| compound | space group | case | functional | average DOS within approximately ±0.2 eV of the Fermi level [states/eV per atom] |
|---|---|---|---|---|
| La3P2S(11-20) surface | P-3m1 | 10.5 Å film | hybrid DFT (HSE06) | 0.189 |